VEuKO4 [Cmcm] was studied in r²SCAN, where its calculated direct gap Eg^dir equals 0.12 eV.
Within HSE06, GaCoNd3Se7 [P6_3] (remark: 4f levels left out) is found to have a calculated direct gap Eg^dir of 2.32 eV.
Within HSE06, CsHSO4 [P21/c] is found to have a calculated direct gap Eg^dir of 7.38 eV and a calculated band gap with SOC of 7.38 eV.
Within HSE06, WAg3Br2Cl6 [C2/m] is found to have a calculated direct gap Eg^dir of 0.54 eV.
GaAgNaF6 [P4_2nm] was studied in HSE06, where its calculated direct gap Eg^dir equals 2.48 eV.
Ca3MoO6 [R-3] was studied in GW (G₀W₀@r2SCAN), where its calculated direct gap Eg^dir equals 4.57 eV, its Z(VBM) equals 0.73, its renormalisation factor Z at the conduction-band minimum equals 0.78, its calculated band gap with SOC equals 4.56 eV and its calculated smallest same-k valence-to-conduction gap with SOC equals 4.56 eV.
AmCrO4 [I4_1/amd] was studied in HSE06, where its calculated direct gap Eg^dir equals 1.41 eV.
Tl2ZrSeS2 [P21/m] was studied in HSE06, where its calculated direct gap Eg^dir equals 1.19 eV, its calculated band gap with SOC equals 1.16 eV and its calculated smallest same-k valence-to-conduction gap with SOC equals 1.16 eV.
Within r2SCAN+rVV10, LiBrO3 [P2_1] is found to have a calculated direct gap Eg^dir of 5.37 eV.
Pd2As2O7 [C2/m] was studied in HSE06, where its calculated direct gap Eg^dir equals 2.64 eV and its calculated band gap with SOC equals 2.63 eV.
Within HSE06, C12H11N5O2S [Pc] is found to have a calculated direct gap Eg^dir of 2.55 eV and a calculated band gap with SOC of 2.55 eV.
Within HSE06, PbY2O5 [Pbam] is found to have a calculated direct gap Eg^dir of 2.55 eV, a calculated band gap with SOC of 2.45 eV and a calculated smallest same-k valence-to-conduction gap with SOC of 2.58 eV.
Within HSE06, CdHoFrSe3 [Cmcm] (remark: 4f levels left out) is found to have a calculated direct gap Eg^dir of 2.97 eV, a calculated band gap with SOC of 2.84 eV and a calculated smallest same-k valence-to-conduction gap with SOC of 2.84 eV.
K2TeOF4 [Cmcm] was studied in HSE06, where its calculated direct gap Eg^dir equals 6.58 eV, its calculated band gap with SOC equals 6.41 eV and its calculated smallest same-k valence-to-conduction gap with SOC equals 6.53 eV.
PbBa4O5 [I4] was studied in HSE06, where its calculated direct gap Eg^dir equals 3.78 eV, its calculated band gap with SOC equals 3.37 eV and its calculated smallest same-k valence-to-conduction gap with SOC equals 3.75 eV.
Within r²SCAN, CuLi5S3 [C2/c] is found to have a calculated direct gap Eg^dir of 2.57 eV.